Computed values

Formula  Symmetry  Case  Theory  Calculated Eg [eV]
rhombohedral Ca2AuO2Br(11-20) slab  R-3m, no. 166  3.8 Å thick film  DFT-PBEsol  2.51